Calculated properties

- reaction Ru(EtCp)(dmpd)* → Ru(dmpd)* + (EtCp)* on Ru(0001) precovered with 0.6 dmpd per nm², 1.59 nm² cell, dmpd: 2,4-dimethylpentadienyl: optB88-vdW//rev-vdW-DF2 (remark: the same calculation in rev-vdW-DF2 missed its lab check on clean surfaces' barriers; DFT didn't follow the whole path; the saddle is mainly another motion than the bond's breaking) activation energy (E_a) relative to the adsorbed reactant state 1.19 eV
- reaction Ru(C6H6)(chd)* → Ru(chd)* + C6H6* on Ru/Si-terminated CsCl-type RuSi(110), chd: 1,3-cyclohexadiene: RPBE//rev-vdW-DF2 (remark: only an estimate, as no saddle converged; the reactant is unbound in this method, so this means little) activation energy (E_a) relative to the adsorbed reactant state 2.72 eV
- H abstraction from N2H4* forming NH2NH* and H* on Rh(111) functionalized with 1.9 acac per nm², 1.57 nm² cell, acac: acetylacetonate: r2SCAN+rVV10//rev-vdW-DF2 (remark: the same calculation in rev-vdW-DF2 missed its lab check on clean surfaces' barriers; the barrier may be too high, as the path starts above the reactants' lowest state; the slab's lower magnetic state isn't used) activation energy (E_a) relative to the adsorbed reactant state 1.42 eV, reverse barrier referenced to the products adsorbed separately 1.29 eV
- reaction Mo(N(CH3)2)2* → Mo(CH3NCH2)(N(CH3)2)* + H* on Mo(110): optB88-vdW//rev-vdW-DF2 (remark: the same calculation in rev-vdW-DF2 missed its lab check) activation energy (E_a) relative to the adsorbed reactant state 0.95 eV
- the reaction SiBr3CH3* → SiBr2CH3* + Br* on Si-terminated C49-TiSi2(021) (axes a < c < b): rev-vdW-DF2 (remark: this method missed its lab check) activation energy (E_a) relative to the adsorbed reactant state 0.45 eV, energy of the activated complex relative to the reactant in the gas phase 0.00 eV
- CH2OH(ads) → HCHO(ads) + H(ads) on the Ir(211) surface: rev-vdW-DF2 (remark: this method missed its lab check) activation energy (E_a) relative to the adsorbed reactant state 0.59 eV
- the reaction CH3CHOH* → CH2CHOH* + H* on Co(0001): r2SCAN+rVV10//rev-vdW-DF2 (remark: the same calculation in rev-vdW-DF2 missed its lab check) activation energy (E_a) relative to the adsorbed reactant state 0.36 eV
- surface reaction CH3CH_ads → CH2CH_ads + H_ads on CoAl(110), Al/Co termination: RPBE//rev-vdW-DF2 activation energy (E_a) relative to the adsorbed reactant state 0.46 eV